Simulation summary

| Compound | Space group | Method | net magnetic moment μ [Bohr magnetons per atom] |
|---|---|---|---|
| Y4PtGa12 | Im-3m | r2SCAN | 0.00 |